Calculated properties

periclase (MgO), O-site C ($\mathrm{C_{O}}$), charge +4, C relaxed off the site, like an interstitial beside a vacancy, no free-carrier scattering by HSE06 (partly with r²SCAN force constants) + T-matrix and Boltzmann transport (remark: the same calculation in r2SCAN missed its lab check on dopants that give free carriers; the defect's scattering is probably a little low) => concentration of defects at which the phonon thermal conductivity at 300 K falls by 10% 1.3e+19 cm^-3, concentration of defects at which the phonon thermal conductivity at 300 K falls by 50% 1.7e+20 cm^-3
zinc-blende InAs, As-site B ($\mathrm{B_{As}}$), charge -2, no free-carrier scattering by HSE06 (partly with r²SCAN force constants) + T-matrix and Boltzmann transport (remark: the same calculation in r2SCAN missed its lab check on dopants that give free carriers; the defect's scattering is probably a little low) => concentration of defects at which the phonon thermal conductivity at 300 K falls by 10% 2.9e+19 cm^-3, concentration of defects at which the phonon thermal conductivity at 300 K falls by 50% 4.9e+20 cm^-3
wurtzite AlN (P63mc), Sn on Al's site, charge -1, no free-carrier scattering, averaged over directions by PBEsol (partly with r²SCAN force constants) + T-matrix and Boltzmann transport (remark: the same calculation in r2SCAN missed its lab check on dopants that give free carriers; the defect's scattering is probably a little low) => concentration of defects at which the phonon thermal conductivity at 300 K falls by 10% 1.6e+18 cm^-3, concentration of defects at which the phonon thermal conductivity at 300 K falls by 50% 2.9e+19 cm^-3
rutile SnO$_2$, Sn-site Au ($\mathrm{Au_{Sn}}$), charge +1, no free-carrier scattering, averaged over directions by PBEsol (partly with r²SCAN force constants) + T-matrix and Boltzmann transport (remark: the same calculation in r2SCAN missed its lab check on dopants that give free carriers; the defect's scattering is probably a little low) => concentration of defects at which the phonon thermal conductivity at 300 K falls by 10% 5.5e+19 cm^-3, concentration of defects at which the phonon thermal conductivity at 300 K falls by 50% 7.8e+20 cm^-3